Simulation summary

ZnScS2 [R-3m] | DFT (LDA) | volume: 16.5 Å³ per atom
selenium disulphide [#5], uniaxial [010] strain of +1.5% | rVV10 | calculated band gap: 1.39 eV
scandium dioxide [#2] | MN12-L | density of states within about 0.2 eV of the Fermi level: 0.287 states/eV per atom
Sb2SeTe2 [#71] | vdW-DF-cx | formation energy: -0.11 eV per atom
P4SiTl2Zn [#121] | rev-vdW-DF2 | hole mass (harmonic mean over directions): 0.072 m_e | shear modulus (Hill average): 33.40 GPa | Young's modulus (Hill average): 85.38 GPa | elastic constant C11: 94.27 GPa | elastic constant C12: 47.91 GPa
C4NbTa2Ti [#123] | HSEsol | calculated band gap: 0.00 eV
Al2GaInN4 [#160], -3.6% (0001) biaxial strain, out-of-plane dimension fixed | SCAN+rVV10 | energy relative to the unstrained cell: 47.15 meV/atom | mean in-plane stress, positive in tension: -18.72 GPa
PdAuIn [Imma] | DFT-r2SCAN | formation energy: -0.35 eV per atom
AlN5Sc2Y2 [#160], uniaxial [1-100] strain of -1% | revTPSS (remark: doubtful: the gap is so narrow that the bands may be crossed or inverted) | calculated band gap: 0.10 eV
CaAgSCl [R-3m] | HSE06+D3 | calculated band gap: 2.95 eV
Ag2AsO6V [#2] | DFT-r2SCAN (remark: without LO-TO splitting) | highest zone-center phonon: 951 cm⁻¹
CdPbSe4Sn2 [#12] | DFT-PBEsol | bulk modulus: 56 GPa